Simulation summary

crystal & space group & functional & formation energy from the elements [eV atom⁻¹] \\
\hline
KNiF2 & P4/mmm & r2SCAN meta-GGA & -2.1 \\
BaAlNpN3 & Cmcm & r2SCAN meta-GGA & -1.3 \\
Ca7Sb3ON & I4mm & r2SCAN+rVV10 & -1.6 \\
Th2TeI2 & R-3m & optB86b-vdW & -1.1 \\